{"formula": "TiPtAu", "sg": "P4/nmm", "xc": "r2SCAN", "N_3d(EF) of Ti in states/(eV·Ti atom)": 0.73, "N_5d(EF) of Pt in states/(eV·Pt atom)": 0.12, "N_5d(EF) of Au in states/(eV·Au atom)": 0.040}
{"formula": "Ca3La3Pd4", "sg": "Amm2", "xc": "r2SCAN", "N_3d(EF) of Ca in states/(eV·Ca atom)": 0.48, "N_5d(EF) of La in states/(eV·La atom)": 1.10, "N_4f(EF) of La in states/(eV·La atom)": 0.11, "N_4d(EF) of Pd in states/(eV·Pd atom)": 0.11}
{"formula": "D024 ZrPd₃", "sg": "P6₃/mmc", "xc": "r2SCAN", "N_4d(EF) of Zr in states/(eV·Zr atom)": 0.27, "N_4d(EF) of Pd in states/(eV·Pd atom)": 0.073}
{"formula": "TiAu₆Al₂", "sg": "Fmmm", "xc": "r2SCAN", "N_3d(EF) of Ti in states/(eV·Ti atom)": 0.84, "N_5d(EF) of Au in states/(eV·Au atom)": 0.048, "N_3p(EF) of Al in states/(eV·Al atom)": 0.17}
{"formula": "Y₈Si₃AsTe₃", "sg": "R-3m", "xc": "r2SCAN+rVV10", "N_4d(EF) of Y in states/(eV·Y atom)": 0.42, "N_3p(EF) of Si in states/(eV·Si atom)": 0.10, "N_4s(EF) of As in states/(eV·As atom)": 0.003, "N_4p(EF) of As in states/(eV·As atom)": 0.012, "N_5s(EF) of Te in states/(eV·Te atom)": 0.002, "N_5p(EF) of Te in states/(eV·Te atom)": 0.059}
{"formula": "Y6Cu2N", "sg": "P21/c", "xc": "r2SCAN", "N_4d(EF) of Y in states/(eV·Y atom)": 1.00, "N_3d(EF) of Cu in states/(eV·Cu atom)": 0.091, "N_2p(EF) of N in states/(eV·N atom)": 0.076}
{"formula": "MoGaAl4", "sg": "P6322", "xc": "r2SCAN", "N_4d(EF) of Mo in states/(eV·Mo atom)": 0.45, "N_4s(EF) of Ga in states/(eV·Ga atom)": 0.019, "N_4p(EF) of Ga in states/(eV·Ga atom)": 0.10, "N_3p(EF) of Al in states/(eV·Al atom)": 0.055}
{"formula": "Zn3Ga7", "sg": "C2/m", "xc": "r2SCAN", "N_3d(EF) of Zn in states/(eV·Zn atom)": 0.011, "N_4s(EF) of Ga in states/(eV·Ga atom)": 0.096, "N_4p(EF) of Ga in states/(eV·Ga atom)": 0.32}
{"formula": "K₄Cr₃Cl₁₀", "sg": "I4/mmm", "xc": "r2SCAN+U+rVV10", "N_3d(EF) of Cr in states/(eV·Cr atom)": 0.52, "N_3p(EF) of Cl in states/(eV·Cl atom)": 0.042}
{"formula": "Pd₃SbAs", "sg": "C2/m", "xc": "r2SCAN", "N_4d(EF) of Pd in states/(eV·Pd atom)": 0.20, "N_5s(EF) of Sb in states/(eV·Sb atom)": 0.060, "N_5p(EF) of Sb in states/(eV·Sb atom)": 0.37, "N_4s(EF) of As in states/(eV·As atom)": 0.042, "N_4p(EF) of As in states/(eV·As atom)": 0.40}
{"formula": "Rh₅Ir₇", "sg": "C2/m", "xc": "r2SCAN", "N_4d(EF) of Rh in states/(eV·Rh atom)": 1.10, "N_5d(EF) of Ir in states/(eV·Ir atom)": 0.95}
{"formula": "Co22B6Sb", "sg": "Fm-3m", "xc": "r2SCAN", "N_3d(EF) of Co in states/(eV·Co atom)": 0.56, "N_2p(EF) of B in states/(eV·B atom)": 0.20, "N_5s(EF) of Sb in states/(eV·Sb atom)": 0.012, "N_5p(EF) of Sb in states/(eV·Sb atom)": 0.27}
{"formula": "Y₆InSe₃", "sg": "P2₁/m", "xc": "r2SCAN+rVV10", "N_4d(EF) of Y in states/(eV·Y atom)": 0.71, "N_5s(EF) of In in states/(eV·In atom)": 0.011, "N_5p(EF) of In in states/(eV·In atom)": 0.21, "N_4p(EF) of Se in states/(eV·Se atom)": 0.049}
{"formula": "Zr2CoRu5B2", "sg": "P4/mbm", "xc": "r2SCAN", "N_4d(EF) of Zr in states/(eV·Zr atom)": 0.27, "N_3d(EF) of Co in states/(eV·Co atom)": 0.39, "N_4d(EF) of Ru in states/(eV·Ru atom)": 0.50, "N_2p(EF) of B in states/(eV·B atom)": 0.086}
{"formula": "V₂TeSe₃", "sg": "Pm", "xc": "r2SCAN+rVV10", "N_3d(EF) of V in states/(eV·V atom)": 0.76, "N_5s(EF) of Te in states/(eV·Te atom)": 0.009, "N_5p(EF) of Te in states/(eV·Te atom)": 0.30, "N_4p(EF) of Se in states/(eV·Se atom)": 0.18}
{"formula": "LaMg₆In₆", "sg": "Immm", "xc": "r2SCAN", "N_5d(EF) of La in states/(eV·La atom)": 0.53, "N_4f(EF) of La in states/(eV·La atom)": 0.17, "N_5s(EF) of In in states/(eV·In atom)": 0.095, "N_5p(EF) of In in states/(eV·In atom)": 0.37}
{"formula": "LuPdAs", "sg": "P-62m", "xc": "r2SCAN", "N_5d(EF) of Lu in states/(eV·Lu atom)": 0.19, "N_4f(EF) of Lu in states/(eV·Lu atom)": 0.001, "N_4d(EF) of Pd in states/(eV·Pd atom)": 0.043, "N_4s(EF) of As in states/(eV·As atom)": 0.006, "N_4p(EF) of As in states/(eV·As atom)": 0.051}
{"formula": "Y₁₃Sc₃", "sg": "Amm2", "xc": "r2SCAN", "N_4d(EF) of Y in states/(eV·Y atom)": 0.74, "N_3d(EF) of Sc in states/(eV·Sc atom)": 0.80}
{"formula": "YPt4", "sg": "Imma", "xc": "r2SCAN", "N_4d(EF) of Y in states/(eV·Y atom)": 0.17, "N_5d(EF) of Pt in states/(eV·Pt atom)": 0.67}
{"formula": "Hf2TaMn3", "sg": "P63/mmc", "xc": "r2SCAN", "N_5d(EF) of Hf in states/(eV·Hf atom)": 0.79, "N_5d(EF) of Ta in states/(eV·Ta atom)": 0.53, "N_3d(EF) of Mn in states/(eV·Mn atom)": 0.56}
{"formula": "SrCu₂AlSe₄", "sg": "I-42m", "xc": "r2SCAN", "N_4d(EF) of Sr in states/(eV·Sr atom)": 0.083, "N_3d(EF) of Cu in states/(eV·Cu atom)": 0.66, "N_3p(EF) of Al in states/(eV·Al atom)": 0.057, "N_4p(EF) of Se in states/(eV·Se atom)": 0.49}
{"formula": "Rh4AuZn5", "sg": "P4/mmm", "xc": "r2SCAN", "N_4d(EF) of Rh in states/(eV·Rh atom)": 0.56, "N_5d(EF) of Au in states/(eV·Au atom)": 0.046, "N_3d(EF) of Zn in states/(eV·Zn atom)": 0.015}
{"formula": "Ba4Pa3VO12", "sg": "Im-3m", "xc": "r2SCAN", "N_5d(EF) of Ba in states/(eV·Ba atom)": 0.11, "N_6d(EF) of Pa in states/(eV·Pa atom)": 0.002, "N_5f(EF) of Pa in states/(eV·Pa atom)": 4.10, "N_3d(EF) of V in states/(eV·V atom)": 0.038, "N_2p(EF) of O in states/(eV·O atom)": 0.004}
{"formula": "Sc2Hf3Zn2", "sg": "R3m", "xc": "r2SCAN", "N_3d(EF) of Sc in states/(eV·Sc atom)": 0.67, "N_5d(EF) of Hf in states/(eV·Hf atom)": 0.47, "N_3d(EF) of Zn in states/(eV·Zn atom)": 0.011}